Cu$_6$AgCo in P4/mmm, No. 123, biaxially strained by -3% in the (001) plane, cell otherwise fixed by PBEsol -> theoretical VBM–CBM gap 0.0 eV
Ru$_2$GeSi in P4/mmm, No. 123, at 8 gigapascals by BLYP (remark: doubtful) -> density of electronic states g(E) within roughly 0.2 eV on either side of the Fermi level 0.174 states/eV per atom
NbHf$_3$C$_4$ in Pm-3m, No. 221, at 16 gigapascals by PBEsol -> mean atomic volume 11 Å^3/atom
HfZr$_2$N$_3$ in Immm, No. 71 by PBEsol -> mean atomic volume 12 Å^3/atom
Nb$_4$TaCrN$_6$ in P3m1, No. 156, in the TiTaNb$_4$N$_6$ lattice by PBEsol -> density of electronic states g(E) within roughly 0.4 eV on either side of the Fermi level 0.298 states/eV per atom, near-E$_F$ spin polarization 31.77 %, largest local spin magnetic moment μ$_{spin}$ 0.606 Bohr magnetons
InGa2AlSe6 in Cm by PBE -> first-shell ⟨d⟩ at the Se site 2.633 Å
Tl$_3$ClBr$_2$ in P-6m2, No. 187 by MACE-MPA-0 (machine-learned potential) -> mean atomic volume 38 Å^3/atom
Si3CSn2 in P3m1 by LDA -> mean atomic volume 21 Å^3/atom
diamond-cubic Ge in Fd-3m by PBEsol -> bulk modulus B$_0$ 68 GPa; vs measured: bulk modulus = 77 GPa (298 K)
Ni$_3$Pd$_2$ in I4/mmm, No. 139 by r2SCAN -> density of electronic states g(E) within roughly 0.2 eV on either side of the Fermi level 1.227 states/eV per atom, near-E$_F$ spin polarization -71.82 %, largest local spin magnetic moment μ$_{spin}$ 0.872 Bohr magnetons
TaS$_2$, 2D sheet, +2% in-plane biaxial strain by r2SCAN -> work function 6.1 eV
MoWSe$_6$ in P4/mmm, No. 123 by revTPSS -> theoretical VBM–CBM gap 0.0 eV
Mo$_2$S$_3$Se in Imm2, No. 44, -1.5% (001) biaxial strain by PBE+D3(BJ) -> mean atomic volume 17 Å^3/atom
InGaY2N4 in P-42m by GW (G₀W₀@PBE) -> theoretical direct band gap 1.104 eV
Au4In7Sb in Amm2, +1.5% uniaxial strain along [010] by PBEsol -> energy relative to the unstrained structure 1.116 meV atom⁻¹, applied uniaxial stress (σ > 0 for tension) 0.955 GPa
FePd in Pm-3m, No. 221 by MACE-MPA-0 (machine-learned potential) (remark: not the ground state; without LO-TO splitting) -> maximum zone-center phonon frequency (no LO-TO splitting) 178 cm-1